Calculated properties

compound & system & theory & remark & quadrupole coupling C_Q of ¹⁷O [MHz] & field-gradient asymmetry η \\
\hline
amorphous InGaZnO4 with a low mass density of 5.53 g cm⁻³ & O atom (of a hydroxyl; neighbours Ga at 1.87 Å (which has 4 O), In at 2.24 Å (6 O); H at 1.019 Å; 1.02 Å from the defect) at interstitial H (charge -1; as a hydroxyl; nearest metals Ga at 2.2 Å, Zn at 2.4 Å, In at 2.7 Å, Ga at 2.8 Å and Zn at 2.9 Å) & HSE06 on r²SCAN geometries & such values missed their lab check; a learned potential made the glass; metals trap two of the electrons, and in HSE06 such forms are almost never as stable as charge +1; includes a lasting rearrangement of the glass & 6.10 & 0.21 \\